hexagonal GeInP in P6₃mc, no. 186, ε_biax = -4.5% in the (112̄0) plane, all other strains zero by HSE06 -> density of states within about 0.2 eV of the Fermi energy 0.321 states/eV per atom
rock-salt CaO in Fm-3m, -1.2% biaxial strain in the (110) plane by r2SCAN (remark: doubtful) -> electron band mass 0.56 m_e; vs lab value: unstrained CaO (phase not stated): electron mass = 0.68 m_e (700 to 800 K, polaron, Hall mobility)
orthorhombic Mn₅Ni in Pmmm, no. 47 by TASK -> density of states within about 0.2 eV of the Fermi energy 1.083 states/eV per atom
monoclinic AuCrTe₂ in Cm, no. 8 by N12 (remark: not the ground state) -> net magnetization 0.00 μB/atom